Computed values

formula  symmetry  system  functional  remark  result
amorphous Si3N4, surface groups: 4.3 NH2/nm² + 4.3 NH/nm²  -  reaction N-H* + HfCl4 → N-HfCl3* + HCl at a full inhibitor layer of dichlorodimethylsilane (bound by SiMe2Cl2 + H* → SiC2H6Cl* + HCl; 2.6 per nm²), less one molecule per cell,, surface cell area 1.16 nm²  r2SCAN+rVV10  not checked against measurements; its edge-sharing tetrahedra may be unusually reactive; one patch of a glass that a learned potential made; the slab has a lower form  reaction energy from the separated reactants to the separated products -0.07 eV
amorphous SiO2 with 4.1 OH/nm²  -  inhibitor layer of hexanethiol (bound by HexSH + OH* → C6H13S* + H2O), surface cell area 1.45 nm²  r2SCAN+rVV10  this method missed its lab check on layers' densities and losses; one patch of a glass that a learned potential made; the slab has a lower form; this layer may not form  mean reaction energy of the molecules added between 0 and 0.7 per nm² -0.01 eV; mean reaction energy of the molecules added between 0.7 and 1.4 per nm² 0.28 eV; mean reaction energy of the molecules added between 1.4 and 2.1 per nm² 0.21 eV; mean reaction energy of the molecules added between 2.1 and 2.8 per nm² 0.40 eV
CH3-terminated Si(111) (one CH3 per surface Si atom)  -  F atom (in BF2; bonded to B; one of 2 alike) of reacted BF3 (split into CH3BF2 (with CH3 from the slab, with no bond to the surface) and F (on Si)), adsorption density 0.87 nm⁻²  r2SCAN ΔSCF on r2SCAN+rVV10 geometries  its lab check passed, but had no case like this; other products may be lower  F 1s BE (vs. E_vac of the adsorbate-free surface, one-point calibration to experiment) 691.81 eV
orthorhombic iridium monosilicide (IrSi)  Pnma  interstitial hydrogen, minimum-energy hydrogen site excluding zero-point vibrations, neighbors: 2 Ir, 2 Si  r2SCAN meta-GGA  -  QTAIM atomic charge q(H) -0.14 e; hydrogen atomic volume V from Bader partitioning 3.0 Å3
scandium-doped Hf0.5Zr0.5O2 in the polar Pca2_1 phase, Sc on 6.25% of cation sites with compensating V_O on 1.56% of O sites  -  epitaxially strained to the (111) plane of the polar phase at 0% biaxial strain, in its own lowest-energy orientation, single Hf15Zr15Sc2O63 SQS  r2SCAN+rVV10  -  average effective coordination number of O 3.4; average first-shell bond length of O 2.135 Å
clean RuAl(110) surface  -  surface Al atom (bonded to 6 Ru and 2 Al, and to O of the adsorbate; 0.1 Å above the adsorbate-free surface's top heavy atom) beside intact adsorbed hexafluoroacetylacetone (enol), adsorption density 1.00 nm⁻²  r2SCAN ΔSCF on r2SCAN+rVV10 geometries  its lab check passed, but had no case like this; its calibration, in a metal, may not carry over  binding energy of the Al 2p3/2 photoemission line (zero at the Fermi level, calibrated using one measured line) 72.36 eV
threefold-coordinated Si atom bonded to two Si and one O, close to the interface of HfO2/SiO2 on Si(001)  -  0.6 Å into the Si from interface 1, the upper (001) face of Si against SiO2, total charge 0, reaction: Si• + NH3 → Si-NH2 + H  HISS  one path at one site in one model; the bonds that change differ from those named; the released atom ends up bonded, not free; may include a change elsewhere in the stack; the products have a lower arrangement; not checked against measurements  backward barrier 1.07 eV
single Ag atom on suspended single-layer 1T-TiS2 with one V_S in the top face  -  as-landed position, atom supplied from below  r2SCAN+rVV10  -  Bader effective charge of Ag, positive for electron loss 0.56 e; Hirshfeld atomic spin moment, Ag 0.00 μ_B; M_tot 3 μ_B; shortest Ag-S distance 2.54 Å; shortest Ag-Ti distance 2.87 Å
amorphous phase of InGaZnO4 (270 K/ps quench)  -  Zn atom (neighbours O at 1.92, 1.96, 2.00 and 2.33 Å; nearest metal Zn at 2.93 Å; 1.73 Å from the defect) at an O vacancy (charge +1; the missing O was bonded to 1 In and 2 Zn; nearest metals Zn at 1.7 Å, In at 1.9 Å, Zn at 2.3 Å, In at 3.3 Å and Zn at 3.3 Å)  r2SCAN meta-GGA  not checked against measurements; a learned potential made the glass; it may ionize in a larger cell; the isotropic part lacks core polarization; this form is never the stable one in HSE06  A_iso(⁶⁷Zn) 53.9 MHz; zinc-67 principal hyperfine parameter A of smallest magnitude 48.7 MHz; principal ⁶⁷Zn hyperfine coupling constant of intermediate magnitude 51.1 MHz; zinc-67 principal hyperfine parameter A of largest magnitude 61.8 MHz
orthorhombic Rh2Si  Pnma  off-center O on the Rh site, Wyckoff 4c site of Rh, shortest interatomic distance 2.39 Å (to Si)  PBEsol + defect scattering theory  not checked against measurements  Tr(Δρ_0)/(3c) (c → 0) 43.1 μΩ cm per at.%
bare Mo(110) surface  -  reaction SiMe3(NMe2) → SiMe3* + NMe2* (dissociative adsorption), 1.12 nm² supercell  r2SCAN+rVV10  not checked against measurements  adsorption energy before reaction, E(adsorbed) − E(separated) -1.33 eV; ΔE_rxn from the separated reactants to the product -2.42 eV
additional lead atom in the amorphous InGaZnO4 matrix  -  q = +2 e, Fermi level in mid-gap, arithmetic mean over the global-minimum sites of the cells  HSE06 on r2SCAN geometries  not checked against measurements; a learned potential made the glass  solution energy relative to a free lead atom -4.76 eV
a-Ga2O3  -  Ga atom (bonded to 4 O; 3.47 Å from the defect) at an O vacancy (charge 0; the missing O was bonded to 3 Ga; nearest metals Ga at 1.1 Å, Ga at 1.7 Å, Ga at 2.6 Å, Ga at 3.1 Å and Ga at 3.5 Å)  LAK on r2SCAN geometries  such values missed their lab check; a learned potential made the glass  gallium-71 quadrupolar coupling C_Q 23.2 MHz
gas-phase reaction Zr(NEtMe)4 + HF → ZrF(NEtMe)3 + HNEtMe  -  -  transition-state theory on r2SCAN-D4//PBE0-D3(BJ)  not checked against measurements; the reactants first form a complex; the barrier from the reactants' complex may be much higher; at the collision or kT/h limit  decadic logarithm of the rate per molecule (s⁻¹) at T = 200 °C with 100 Pa of the co-reactant 6.9; decadic logarithm of the rate per molecule (s⁻¹) at T = 300 °C with 100 Pa of the co-reactant 6.9
N in fcc Cu at the Σ = 11 symmetric tilt boundary, GB plane (332), rotation axis [1-10]  -  solute at its minimum-energy site, area per solute 1.20 nm²  r2SCAN meta-GGA  -  nearest Cu neighbor distance of the N solute 2.05 Å; net Bader charge of the N solute -1.22 e; atomic volume of the N solute (Voronoi) 8.1 Å3
gaseous Nb(O)H3  -  name: trihydridooxoniobium  ωB97M-V//ωB97X-D3(BJ)  -  E(cation, rearranged minimum) − E(cation, neutral geometry) -3.49 eV; negative-ion energy change on relaxing from the neutral's geometry -0.36 eV